Crystal, Space group, Case, Functional, Result
CoCu, C2/m, -, GGA-PBEsol, ΔH_f 0.14 eV atom⁻¹
L10 MnGa, P4/mmm, -, GGA-PBE, electronic density of states near the Fermi level (within about 0.2 eV) 0.476 states/eV per atom; average electron speed at the Fermi level 5.171 10⁵ m/s; electron spin polarization in an energy window around E_F -27.63 %; largest single-site spin moment (m_max) 2.529 μB
BiSeCl, Pnma, +2.25% shear strain between [010] and [001], PBE+D3(BJ), hole effective mass (harmonic mean over directions) 1.087 m_e; E(ε) − E(0) 0.910 meV per atom; shearing stress 0.454 GPa
InGaAl2Sb4, P3m1, P3m1 order with 10% unlike pairs, GGA-PBEsol, volume 30.4 A^3/atom